[HSE06 on r2SCAN geometries] a-InZnO (In:Zn = 5:1), In atom (bonded to 5 O; 3.43 Å from the defect) at an O vacancy holding one H (charge +1; as H on metal; the missing O was bonded to 4 In; nearest metals In at 2.0 Å, In at 2.4 Å, In at 2.4 Å, In at 2.9 Å and In at 3.4 Å) (remark: such values missed their lab check, which had only other elements; a learned potential made the glass): quadrupole coupling C_Q of ¹¹⁵In = 205 MHz
[LAK on r2SCAN geometries] amorphous In-Ga oxide (In:Ga = 1:1), In atom (bonded to 6 O at 2.00 to 2.31 Å), defect-free, quenched sample 8 (remark: such values missed their lab check, which had only other elements; a learned potential made the glass): quadrupole coupling C_Q of ¹¹⁵In = -293 MHz